Computed values

formula, symmetry, system, method, density of states within about 0.2 eV of the Fermi level [states/eV per atom]
tetragonal PdRuZr2, P4/mmm, "(110) surface, 9.1 Å film", v2-sregTM, 0.846
tetragonal Ag4HfSc, P4/mmm, "(101) surface, 13.0 Å film", MS1, 0.762